Simulation summary

[r²SCAN+rVV10] Hf3Te2(001) on top of molybdenum(110): interfacial work of separation = 1.78 J m-2, shortest nearest-neighbor distance across the interface = 2.71 angstrom, contact potential V_c = -0.551 eV
[r²SCAN+rVV10] Ti2AlN(0001) on top of gallium germanium telluride (0001) (remark: this method failed a lab check: work of separation): interfacial work of separation = 1.51 J m-2
[r²SCAN+rVV10] F-43m ScPtSb(100) on Pm-3m BaSnO3(100): interfacial work of separation = 1.97 J m-2, shortest nearest-neighbor distance across the interface = 1.97 angstrom, potential step due to the interface dipole = 0.252 eV
[r²SCAN+rVV10] gallium arsenide (100) on top of rhombohedral copper aluminum oxide (01-12), coincidence cell 2: interfacial work of separation = 0.798 J m-2, shortest nearest-neighbor distance across the interface = 1.99 angstrom, potential step due to the interface dipole = 0.648 eV
[r²SCAN+rVV10] hafnium nitride (100) on top of sodium(100), coincidence cell 2: interfacial work of separation = 0.821 J m-2, shortest nearest-neighbor distance across the interface = 2.55 angstrom, contact potential V_c = -0.494 eV
[r²SCAN+rVV10] R-3m RbLuO2(10-14) on Pm-3m BaZrO3(110): interfacial work of separation = 1.06 J m-2, shortest nearest-neighbor distance across the interface = 2.03 angstrom, potential step due to the interface dipole = -1.88 eV
[r²SCAN+rVV10] P21/c Pd7Se2(100) on R-3m Ti5Al2C3(0001): interfacial work of separation = 4.46 J m-2, shortest nearest-neighbor distance across the interface = 2.43 angstrom, contact potential V_c = 0.212 eV
[r²SCAN+rVV10] silver(110) on top of SrCaGe(001) (remark: this method failed a lab check: work of separation): interfacial work of separation = 1.54 J m-2
[r²SCAN+rVV10] sodium lutetium sulfide (10-14) on top of trigonal silicon nitride (10-10): interfacial work of separation = 1.40 J m-2, shortest nearest-neighbor distance across the interface = 2.12 angstrom, potential step due to the interface dipole = -0.167 eV
[r²SCAN+rVV10] Pm-3m BaMoO3(100) on Fm-3m Au(100), fit 2: interfacial work of separation = 1.46 J m-2, shortest nearest-neighbor distance across the interface = 3.55 angstrom, contact potential V_c = -4.29 eV
[r²SCAN+rVV10] rhombohedral molybdenum disulfide (0001) on top of silicon disulfide (100): interfacial work of separation = 0.155 J m-2, shortest nearest-neighbor distance across the interface = 3.49 angstrom, potential step due to the interface dipole = 0.119 eV
[r²SCAN+rVV10] Cm ScAl3N4(010) [wurtzite (11-20)] on Ibam SiSe2(100): interfacial work of separation = 0.315 J m-2, shortest nearest-neighbor distance across the interface = 2.72 angstrom, potential step due to the interface dipole = 0.180 eV
[r²SCAN+rVV10] Ge2ON2(100) on top of RbHoO2(0001): interfacial work of separation = 0.912 J m-2, shortest nearest-neighbor distance across the interface = 2.71 angstrom, potential step due to the interface dipole = 6.96 eV
[r²SCAN+rVV10] R-3m RbTmO2(0001) on Fm-3m MgO(100): interfacial work of separation = 0.141 J m-2, shortest nearest-neighbor distance across the interface = 4.26 angstrom, potential step due to the interface dipole = -0.374 eV
[r²SCAN+rVV10] cobalt disilicide (110) on top of antimony trisulfide (101) (remark: this method failed a lab check: work of separation): interfacial work of separation = 1.42 J m-2
[r²SCAN+rVV10] tantalum pentoxide (100) on top of cubic lanthanum aluminate (110): interfacial work of separation = 1.27 J m-2, shortest nearest-neighbor distance across the interface = 1.92 angstrom, potential step due to the interface dipole = 1.22 eV
[r²SCAN+rVV10] cobalt monosilicide (100) on top of lanthanum phosphide (100) (remark: this method failed a lab check: work of separation): interfacial work of separation = 2.56 J m-2
[r²SCAN+rVV10] gold(111) on top of hexagonal cadmium selenide (0001)A (remark: this method failed a lab check: work of separation): interfacial work of separation = 0.828 J m-2
[r²SCAN+rVV10] YNiSb(100) on top of hafnium diselenide (0001): interfacial work of separation = 0.975 J m-2, shortest nearest-neighbor distance across the interface = 2.28 angstrom, potential step due to the interface dipole = -1.32 eV
[r²SCAN+rVV10] lead sulfide (100) on top of Ca4Bi2O(001): interfacial work of separation = 0.614 J m-2, shortest nearest-neighbor distance across the interface = 2.85 angstrom, potential step due to the interface dipole = 0.0169 eV
[r²SCAN+rVV10] tin(101) on top of ruthenium diboride (100), coincidence cell 4: interfacial work of separation = 1.96 J m-2, shortest nearest-neighbor distance across the interface = 2.33 angstrom, contact potential V_c = -0.647 eV
[r²SCAN+rVV10] silver(100) on top of rubidium hexachloroplatinate (111), coincidence cell 2 (remark: this method failed a lab check: work of separation): interfacial work of separation = 0.625 J m-2
[r²SCAN+rVV10] lead sulfide (100) on top of KSmS2(10-14): interfacial work of separation = 0.873 J m-2, shortest nearest-neighbor distance across the interface = 2.82 angstrom, potential step due to the interface dipole = 0.545 eV
[r²SCAN+rVV10] BiGaO3(001) on top of gallium phosphide (110): interfacial work of separation = 1.13 J m-2, shortest nearest-neighbor distance across the interface = 1.92 angstrom, potential step due to the interface dipole = -0.375 eV
[r²SCAN+rVV10] calcium sulfide (100) on top of CaAgP(10-10): interfacial work of separation = 0.947 J m-2, shortest nearest-neighbor distance across the interface = 2.78 angstrom, potential step due to the interface dipole = -1.08 eV
[r²SCAN+rVV10] zinc selenide (100) on top of ruthenium disulfide (100): interfacial work of separation = 1.11 J m-2, shortest nearest-neighbor distance across the interface = 2.35 angstrom, potential step due to the interface dipole = -0.376 eV
[r²SCAN+rVV10] R-3m RbHoO2(10-14) on F-43m SiC(110): interfacial work of separation = 1.33 J m-2, shortest nearest-neighbor distance across the interface = 1.63 angstrom, potential step due to the interface dipole = -3.35 eV
[r²SCAN+rVV10] rhombohedral lanthanum aluminate (10-14) on top of germanium selenide (001): interfacial work of separation = 0.743 J m-2, shortest nearest-neighbor distance across the interface = 1.85 angstrom, potential step due to the interface dipole = -0.106 eV
[r²SCAN+rVV10] hafnium(10-11) on top of tin dioxide (101) (remark: this method failed a lab check: work of separation): interfacial work of separation = 5.80 J m-2
[r²SCAN+rVV10] Pna21 ZnSiN2(100) on I41/amd GdVO4(110): interfacial work of separation = 1.24 J m-2, shortest nearest-neighbor distance across the interface = 1.62 angstrom, potential step due to the interface dipole = -0.748 eV
[r²SCAN+rVV10] Ru2Si(001) on top of neodymium monosulfide (100): interfacial work of separation = 2.19 J m-2, shortest nearest-neighbor distance across the interface = 2.35 angstrom, contact potential V_c = 2.26 eV
[r²SCAN+rVV10] BiGaO3(001) on top of rhombohedral alumina(11-23), coincidence cell 2: interfacial work of separation = 1.56 J m-2, shortest nearest-neighbor distance across the interface = 1.74 angstrom, potential step due to the interface dipole = 0.803 eV